Simulation summary

| formula | symmetry | system | method | lowest optical-branch frequency at the BZ center (negative for an imaginary mode) [cm⁻¹] |
|---|---|---|---|---|
| Al2Ga3N4P | Cm | (010) plane strained biaxially by +1% | PET-OMat-S (machine-learned potential) | 109.5 |